Simulation summary

PBEsol predicts that Ta2Ti3Ni in R-3m (remark: without LO-TO splitting) has a highest phonon wavenumber at q = 0 (without LO–TO splitting) of 387 cm⁻¹.

PBEsol+D3(BJ) gives Al4Se4BrClI2 in P1 (remark: doubtful: it includes the strain energy of another functional's geometry) a formation energy per atom of -1.0 eV per atom.

vdW-DF2 predicts that Br4 Pb1 Sr1 in C2/m, No. 12 has a V/N of 39 Å3/atom.

rVV10 predicts that SnVS4 in R3m has a V/N of 21 Å3/atom.

HSE06 gives Sc1 Si2 W2 in P4/mbm, No. 127 a V/N of 15 Å3/atom.

PBEsol gives Si1 Sn2 Ti3 Zr3 in P6̄2m, No. 189 a bulk modulus K of 125 GPa.

r2SCAN+SOC gives Ga1 In3 P3 Sb1 in Cm, No. 8 a V/N of 26 Å3/atom.

When Ge1 O2 (rutile, P42/mnm) is measured, the band gap is 4.6 eV. WC gives Ge1 O2 in C222₁, No. 20 a calculated band gap of 3.4 eV.